Computed values

- TaK3SeTe3 [#160], Sb substituting for Te (SbTe), substituted fraction x = 1/12: PET-OMat-S (machine-learned potential) substitutional energy 1.90 eV